Computed values

compound & space group & case & method & result \\
\hline
LuB12 & Fm-3m & (001) surface, 11.1 Å film & LDA & D(E) averaged from about 0.2 eV below to about 0.2 eV above E$_{F}$ 0.174 states/eV per atom \\
AuBaO$_{2}$ (11-20) & P6$_{3}$/mmc & 4.2 Å thick film & r²SCAN & surface energy σ 0.4 J/m^2 \\